Calculated properties

crystal  space group  case  functional  remark  formation energy [eV]
MgPtSn  F-43m  neutral Sn vacancy, 24-atom cell, from the pure elements  r²SCAN  doubtful  2.68